Computed values

Crystal & Case & Functional & Remark & Total energy difference with respect to the Pca2_1 ferroelectric film [meV per formula unit] \\
\hline
antipolar orthorhombic Pbca HfO$_{2}$ & ε$_{xx}$ = ε$_{yy}$ = -3% referred to the polar phase's (011) plane, this phase's own lowest-energy orientation & HSE06 on r2SCAN+rVV10 geometries & not checked against measurements & -19.7 \\
antipolar orthorhombic (Pbca) ZrO2 with Gd on 6.25% of the cation sites and compensating vacancies on 1.56% of the O sites & clamped to the polar phase's (111) plane at -1% biaxial strain, in its own lowest orientation, one quasi-random Zr30Gd2O63 cell & r2SCAN+rVV10 & not checked against measurements & -7.7 \\
tetragonal ZrO$_{2}$ (P42/nmc) & ε$_{xx}$ = ε$_{yy}$ = +2% referred to the polar phase's (111) plane, this phase's own lowest-energy orientation & r2SCAN+rVV10 & this method missed its lab check & 19.9 \\
o-Hf$_{0.5}$Zr$_{0.5}$O$_{2}$ (Pca2₁, polar) with 1.56% of O sites vacant and uncompensated & in-plane lattice fixed to the polar phase's (001) plane at -2% biaxial strain, most stable orientation of this phase, one Hf$_{16}$Zr$_{16}$O$_{63}$ special quasirandom structure & DFT (LDA) & not checked against measurements & -22.6 \\
titanium-doped ZrO$_{2}$, antipolar orthorhombic phase (Pbca), dopant concentration 6.25% of cation sites & in-plane lattice fixed to the polar phase's (001) plane at 0% biaxial strain, most stable orientation of this phase, one Zr$_{30}$Ti$_{2}$O$_{64}$ special quasirandom structure & DFT-r2SCAN & not checked against measurements & -2.1 \\
antipolar o-ZrO$_{2}$ (Pbca) with 6.25% of cation sites occupied by Y and 6.25% by Nb & in-plane lattice fixed to the polar phase's (001) plane at 0% biaxial strain, most stable orientation of this phase, one Zr$_{28}$Y$_{2}$Nb$_{2}$O$_{64}$ special quasirandom structure & DFT-PBEsol & not checked against measurements & -9.5 \\
polar orthorhombic ZrO$_{2}$ (space group 29) with cation-site Y at 6.25% and compensating O vacancies on 1.56% of the O sublattice & in-plane lattice fixed to the polar phase's (001) plane at -3% biaxial strain, most stable orientation of this phase, one Zr$_{30}$Y$_{2}$O$_{63}$ special quasirandom structure & DFT-r2SCAN & not checked against measurements & -58.8 \\
Hf$_{0.5}$Zr$_{0.5}$O$_{2}$ in the tetragonal P42/nmc structure with Ca replacing 3.12% of the cations, charge-balanced by vacancies on 1.56% of the O sites & in-plane lattice fixed to the polar phase's (111) plane at +2% biaxial strain, most stable orientation of this phase, one Zr$_{16}$Hf$_{15}$CaO$_{63}$ special quasirandom structure & HSE06 on r2SCAN+rVV10 geometries & the same calculation in r2SCAN+rVV10 missed its lab check; the tetragonal cell is distorted, and is tetragonal only on average & 16.3 \\
gadolinium-doped Hf$_{0.5}$Zr$_{0.5}$O$_{2}$, monoclinic P21/c polymorph, 6.25% cation-site substitution, 1.56% of O sites vacant as compensation & in-plane lattice fixed to the polar phase's (001) plane at -3% biaxial strain, most stable orientation of this phase, one Hf$_{15}$Zr$_{15}$Gd$_{2}$O$_{63}$ special quasirandom structure & r2SCAN+rVV10 & not checked against measurements & -6.3 \\
Ge-substituted Pca2₁ ZrO$_{2}$, 6.25% of cation sites & in-plane lattice fixed to the polar phase's (001) plane at 0% biaxial strain, most stable orientation of this phase, one Zr$_{30}$Ge$_{2}$O$_{64}$ special quasirandom structure & DFT (LDA) & not checked against measurements & 0.0 \\
titanium-doped Hf$_{0.5}$Zr$_{0.5}$O$_{2}$, antipolar orthorhombic phase (Pbca), dopant concentration 6.25% of cation sites & in-plane lattice fixed to the polar phase's (111) plane at -1% biaxial strain, most stable orientation of this phase, one Hf$_{15}$Zr$_{15}$Ti$_{2}$O$_{64}$ special quasirandom structure & HSE06 on r2SCAN+rVV10 geometries & not checked against measurements & -12.4 \\
ZrO$_{2}$ in the tetragonal P42/nmc structure with Ba replacing 3.12% of the cations, charge-balanced by vacancies on 1.56% of the O sites & in-plane lattice fixed to the polar phase's (111) plane at -2% biaxial strain, most stable orientation of this phase, one Zr$_{31}$BaO$_{63}$ special quasirandom structure & DFT-r2SCAN & the same calculation in r2SCAN+rVV10 missed its lab check; the tetragonal cell is distorted, and is tetragonal only on average & -1.5 \\
antipolar orthorhombic (Pbca) ZrO2 with Ce on 6.25% of the cation sites & clamped to the polar phase's (111) plane at +3% biaxial strain, in its own lowest orientation, one quasi-random Zr30Ce2O64 cell & DFT (LDA) & not checked against measurements & -0.9 \\
t-phase Hf$_{0.5}$Zr$_{0.5}$O$_{2}$ (space group P42/nmc) with 6.25 cation% Ge & in-plane lattice fixed to the polar phase's (111) plane at +2% biaxial strain, most stable orientation of this phase, one Hf$_{15}$Zr$_{15}$Ge$_{2}$O$_{64}$ special quasirandom structure & DFT (LDA) & the same calculation in r2SCAN+rVV10 missed its lab check; the tetragonal cell is distorted, and is tetragonal only on average & -10.7 \\
Hf$_{0.5}$Zr$_{0.5}$O$_{2}$ + 6.25 at.% Y (cation basis), orthorhombic Pbca, antipolar, with 1.56% of O sites empty to balance the dopant charge & in-plane lattice fixed to the polar phase's (001) plane at +1% biaxial strain, most stable orientation of this phase, one Hf$_{15}$Zr$_{15}$Y$_{2}$O$_{63}$ special quasirandom structure & r2SCAN+rVV10 & not checked against measurements & -16.1 \\